{"formula": "cubic Ga4Si3P3N13", "sg": "P-43n", "xc": "r²SCAN", "compression modulus [GPa]": 186}
{"formula": "orthorhombic V3BN", "sg": "Pnma", "xc": "anisotropic Eliashberg theory in r²SCAN", "anisotropic Migdal–Eliashberg critical temperature Tc (r²SCAN, SOC-corrected where applicable) [K]": 4.6}
{"formula": "orthorhombic SnWO4", "xc": "r²SCAN", "ρ_calc [g/cm^3]": 7.36, "E_hull (compound itself excluded from the hull) [meV/atom]": 2, "cohesion energy [eV/atom]": 5.79}
{"formula": "hexagonal V3MoN4", "sg": "P-6m2", "case": "(11-20) facet", "xc": "r²SCAN", "WF [eV]": 4.88}
{"formula": "AgCuSb2Se4", "sg": "P21/c", "xc": "r²SCAN with the gap of HSE06, with independent particles", "maximum refractive index over all polarization directions at a wavelength of 1550 nm": 3.84}
{"formula": "orthorhombic CdAsP", "sg": "Pna2_1", "case": "temperature: 300, bands: hse06, carriers: holes, doping: 19", "xc": "AMSET without the carriers' screening of phonons (r²SCAN's bands fitted to HSE06's, with spin-orbit coupling)", "p-type Seebeck coefficient S (10¹⁹ cm⁻³, 300 K, AMSET) [μV K⁻¹]": 334, "maximum p-type power factor at 300 K from AMSET [μW/(cm K²)]": 25.7, "doping-optimised p-type AMSET power factor along the most favourable axis at 300 K [μW/(cm K²)]": 28.9, "best-to-worst-axis S²σ ratio at 300 K from AMSET, at the hole concentration that maximises the best-axis S²σ": 1.4, "p-type zT_max at 300 K for an assumed κ_lat": 0.57}
{"formula": "tetragonal SrCaCo2N2", "sg": "P-4m2", "xc": "HSE", "calculated band gap [eV]": 0.67}
{"formula": "rhombohedral AlSiCN", "sg": "R3m", "case": "temperature: 300", "xc": "r²SCAN", "max. principal κL (300 K, BTE, r2SCAN) [W m-1 K-1]": 278.69, "r2SCAN-BTE orientationally averaged lattice thermal conductivity at 300 K in the isotopically pure limit [W m-1 K-1]": 268.82, "four-phonon scattering fraction for heat-carrying modes at 300 K from the Boltzmann transport equation with r2SCAN [%]": 1.5, "cutoff MFP giving half of the total lattice thermal conductivity at 300 K by the BTE with the r2SCAN meta-GGA [nm]": 236.1, "lattice contribution to the thermal conductivity along a at 300 K (Boltzmann transport, r2SCAN functional) [W m-1 K-1]": 278.69, "lattice contribution to the thermal conductivity along b at 300 K (Boltzmann transport, r2SCAN meta-GGA) [W m-1 K-1]": 278.69}
{"formula": "cubic SnO", "sg": "P2_13", "xc": "HSE06, on the structure from r²SCAN+rVV10", "ion-clamped dielectric constant from the HSE06 hybrid functional": 6.83}
{"formula": "tetragonal Cu11CoIn4S16", "sg": "P-4", "xc": "r²SCAN+rVV10", "mean atomic volume [Å3/atom]": 18.9}
{"formula": "cubic Mg3P2", "sg": "Ia-3", "xc": "r²SCAN", "static relative permittivity": 11.0}
{"formula": "Rb2CuTaTe4", "sg": "Fddd", "xc": "HSE", "calculated minimum direct band gap [eV]": 2.13}
{"formula": "rhombohedral Ba3Lu4O9", "sg": "R3", "case": "temperature: 300", "xc": "Boltzmann equation in PET-MAD, on a structure that the potential relaxed and DFT didn't", "isotropic average of the lattice thermal conductivity κl at 300 K from MLP-based BTE calculations [W m-1 K-1]": 1.49, "κph at 300 K along the most thermally conductive direction, from the BTE using a machine learning potential (MLP) [W m-1 K-1]": 1.64, "min. principal κL (300 K, BTE, MLIP) [W m-1 K-1]": 1.41, "max-to-min anisotropy ratio of the phonon thermal conductivity at 300 K from BTE calculations with a machine-learned force field": 1.17, "mean lattice contribution to the thermal conductivity at 300 K with all elements monoisotopic (Boltzmann equation, machine-learnt potential) [W m-1 K-1]": 1.49, "average phonon linewidth-to-frequency ratio at 300 K from the Boltzmann transport equation with a machine-learned interatomic potential [%]": 5.62}
{"formula": "cubic Zn7CoTe8", "sg": "F-43m", "xc": "r²SCAN+rVV10", "E_f [eV/atom]": -0.46}
{"formula": "tetragonal LiSr2AlBi2H2", "sg": "P-4m2", "xc": "HSE", "highest Γ-point phonon frequency without LO–TO splitting (HSE06) [cm⁻¹]": 819, "HSE06 IIR of the most intense line [km/mol per formula unit]": 5930, "HSE06 total integrated infrared absorption intensity per unit volume [km/mol per Å³]": 77.68, "fraction of the total IR intensity in the strongest line (HSE06) [%]": 42}
{"formula": "tetragonal PtSc6N4", "sg": "I4/mmm", "xc": "r²SCAN", "E_f [eV/atom]": -1.82}